Calculated properties

rutile (titanium dioxide), osmium incorporated on the titanium sublattice (OsTi), charge +3, spin 1/2, about D2h symmetry, nucleus: Ti with 6 O at 1.91 to 2.09 Å, 3.64 Å from the atom with the most spin, mean of 4 alike | r2SCAN on HSE06 geometries (remark: hardly checked against measurements for such a metal; in a test radical the isotropic part was over 25% off the all-electron value) | isotropic hyperfine parameter a for ⁴⁷Ti: -3.44 MHz | dipolar hyperfine constant T for ⁴⁷Ti (A∥ = a_iso + 2T): -0.43 MHz